PBEsol ΔSCF on r2SCAN+rVV10 geometries run on α-cristobalite SiO₂(101) containing 4.9 Si–H bonds per nm², O atom (in HO2; bonded to H and O; donating an H bond to O) of reacted O3 (split into OH (with H from the slab, on Si) and HO2 (with H from the slab, on Si)), at a coverage of 0.61/nm² (remark: its lab check passed, but had no case like this; other products may be lower; less sure, as electrons probably drifted into a level that the hole pulls down) finished: O 1s binding energy (referenced to the vacuum level of the adsorbate-free surface, calibrated to one measured line) = 539.33 eV, O 1s chemical shift referenced to the substrate's own O 1s line = 1.63 eV
PBEsol ΔSCF on r2SCAN+rVV10 geometries run on hydroxylated m-HfO₂(1̄11) slab with 2.3 singly coordinated and 2.3 bridge-bonded OH groups per nm² of surface, surface O atom (bonded to 3 Hf, and to Si of the adsorbate; 1.0 Å below the adsorbate-free surface's top heavy atom) beside intact adsorbed SiH3Cl, at a coverage of 0.76/nm² (remark: its lab check passed, but had no case like this; partly dissociated, with a bond stretched by over 18%; at best metastable, as a reacted form is lower) finished: O 1s binding energy (referenced to the vacuum level of the adsorbate-free surface, calibrated to one measured line) = 536.32 eV, O 1s chemical shift referenced to the substrate's own O 1s line = 0.98 eV